## fcc Rh Σ7 (321)[-111] symmetrical tilt boundary containing Cu, most open Rh substitutional site, solute coverage 1/0.81 nm⁻²
r2SCAN results
remark: this method missed its lab check
segregation energy from a substitutional site in bulk Rh (negative if bound): -0.09 eV